Calculated properties

At the PBEsol level, a two-dimensional crystal of HfSnS2Se2 (uniaxial strain εyy = -3%, y in-plane and ⊥ shortest lattice vector) shows a calculated band gap of 0.00 eV.

At the PBE level, Ga3Al2PSb4 (Imm2) shows a calculated smallest direct gap of 0.180 eV.